Calculated properties

| Formula | Space group | Functional | Bulk elastic modulus [GPa] |
|---|---|---|---|
| rhombohedral K2CdSnBr6 | R3, rhombohedral | PET-MAD-S 1.6 (machine-learned potential) | 23 |
| tetragonal Hf4PtCu | P4/mmm, tetragonal | HSE06 | 135 |
| monoclinic Rb2KInI2Br2 | P2/m, monoclinic | PBEsol | 14 |
| trigonal ZrHfNb2N4 | P3m1, trigonal | MACE-MPA-0 (machine-learned potential) | 315 |
| monoclinic In3GaPSb3 | Pm, monoclinic | SOGGA | 50 |
| tetragonal Ca6Mg2CuAg3 | I4mm, tetragonal | PET-OMat-S (machine-learned potential) | 29 |
| triclinic Lu5ScTaO12 | P1, triclinic | MACE-MPA-0 (machine-learned potential) | 155 |
| tetragonal WPt2Ni | I4/mmm, tetragonal | PET-OMat-S (machine-learned potential) | 261 |
| monoclinic Cu2CdGeTe2Se2 | C2, monoclinic | PET-OMAD-S (machine-learned potential) | 56 |
| orthorhombic ScAlSi | Cmcm, orthorhombic | PBEsol | 103 |
| Fe3AlNi2 | P3m1 | PET-OMat-S (machine-learned potential) | 112 |
| monoclinic Pd6AgAu3In2 | Cm, monoclinic | r2SCAN | 153 |
| Pb3ZnSe4 | P4/mmm | GFN1-xTB (tight binding) | 78 |
| orthorhombic Fr2Na2TeSe | Imma, orthorhombic | PBEsol | 17 |
| trigonal GaAl2As3 | P31m, trigonal | PET-MAD-S 1.6 (machine-learned potential) | 68 |
| orthorhombic BaTl2Se4 | Cccm, orthorhombic | PBEsol | 28 |